BaCrN2 in No. 64 by mBJ → computed band gap in mBJ 0.54 eV